Within r2SCAN+rVV10, the reaction O-SiH2(NEt2)* + H2O2 → O-SiH2(OOH)* + HNEt2 (co-reactant's ligand exchange; following O-H* + SiH2(NEt2)2 → O-SiH2(NEt2)* + HNEt2; the grafted Si is bonded to one O of the surface) on α-cristobalite SiO2(101) with 4.9 single silanols per nm² (1.63 nm² cell) (remark: not checked against measurements) is found to have a reactant adsorption energy (negative if bound) of -0.64 eV and an E(separated products) − E(separated reactants) at the best site found of -0.43 eV.